When Ca replacing In in bixbyite indium oxide (charge 0, spin 1/2, on the In site with 6 O at a mean 2.18 Å, about C1 symmetry, nucleus: In with 6 O at 2.13 to 2.20 Å, 2.16 Å from the atom with the most spin) is calculated with hybrid DFT (HSE06) (remark: a lower, rearranged state exists), the e²Qq/h of ¹¹⁵In is -83.2 MHz, the EFG asymmetry (Vxx − Vyy)/Vzz is 0.48, the integrated spin magnetization in the atom's Voronoi volume is -0.009 electrons, the atomic s spin population ρs (PAW sphere) is -0.006 electrons and the l = 1 component of the spin population in the atom's PAW sphere is -0.007 electrons.
We ran DD-PBE0 on HSE06 geometries on a complex of W replacing In and a Ga vacancy in IGZO (InGaZnO₄) in P2/m (Ga and Zn ordered in rows, charge +2, spin 1, on the In site with 6 O at a mean 2.19 Å, about C1 symmetry, nucleus: In with 6 O at 2.11 to 2.29 Å, 4.99 Å from the atom with the most spin) and found that its e²Qq/h of ¹¹⁵In is 214 MHz and its integrated spin magnetization in the atom's Voronoi volume is -0.001 electrons.